Calculated properties

Crystal  Symmetry  Method  E_f [eV per atom]
monoclinic zirconium iridium silicide Zr3Ir2Si4  C2/m  PET-OMat-S (machine-learned potential)  -0.92
Hf6CuTeSe  P-6  SevenNet-l3i5 (machine-learned potential)  -0.45